DFT results

With r²SCAN, we obtain for NaLa(SeO3)2 [P21/c] an energy offset between the first and second valence bands of 0.03 eV.
Calculations on Fr2KScI6 [Fm-3m] with r2SCAN+rVV10 yield an energy offset between the first and second valence bands of 0.00 eV.
Calculations on CsK2AgBr4 [Cmcm] with r2SCAN+rVV10 yield an energy offset between the first and second valence bands of 0.00 eV.
Calculations on Tl4Nb2O7 [P-3m1] with r2SCAN+rVV10 yield an energy offset between the first and second valence bands of 1.02 eV.
Calculations on Ca2PbHfO6 [P21/c] with r²SCAN yield an energy offset between the first and second valence bands of 0.00 eV.
With r2SCAN+rVV10, we obtain for Sr6Bi2PN [P21/c] an energy offset between the first and second valence bands of 0.00 eV.
Calculations on NaSrInAs2 [C2/m] with r2SCAN+rVV10 yield an energy offset between the first and second valence bands of 0.12 eV.
Calculations on HoYCu2O4 [P-3m1] with r²SCAN yield an energy offset between the first and second valence bands of 0.00 eV.
With r²SCAN, we obtain for Li2VO2(PO4) [Pna21] an energy offset between the first and second valence bands of 0.00 eV.
Calculations on KNa2InCl4 [P2/m] with r2SCAN+rVV10 yield an energy offset between the first and second valence bands of 1.81 eV.
With r2SCAN+rVV10, we obtain for Cs2SeCl2F4 [I4/mmm] an energy offset between the first and second valence bands of 1.21 eV.
With r²SCAN, we obtain for Na4Au2BiP [Amm2] an energy offset between the first and second valence bands of 0.06 eV.